| compound | symmetry | system | theory | result |
|---|---|---|---|---|
| Ag1 Ge4 Lu7 O20 | C2/c | - | r2SCAN | D_calc 7.56 g/cm³; energy relative to competing phases 56 meV/atom; E_coh 6.11 eV atom⁻¹ |
| O4 Th1 Ti1 | I4₁/a | - | G0W0 with the Bethe-Salpeter equation (from r2SCAN) | G0W0-BSE energy of the first direct exciton 5.10 eV; calculated binding energy of the exciton associated with the optical gap 0.97 eV |
| Ca2 O8 Te1 W1 | I4̄ | - | r2SCAN | incompressibility 86 GPa |
| Al14 O32 Sr12 Te1 | I4̄ | Be_{Al} defect | the study of a defect (r2SCAN, against HSE06's band edges, with one trapped carrier's self-interaction removed) | dopant defect formation energy with EF at the centre of the gap 0.03 eV |
| PbCdBr4 | I41/a | (100) surface | r2SCAN+rVV10 | specific surface energy 0.3 J/m2 |
| C1 Sb3 Zr5 | P6₃/mcm | (101̄0) surface | PBEsol | specific surface energy 1.3 J/m2 |
| Sr2GeSi | Amm2 | - | r2SCAN+rVV10 | magnetization M 0.0 μ_B/atom |
| La1 Li3 Sb2 | P3̄m1 | (0001) surface | r2SCAN | IP 3.4 eV |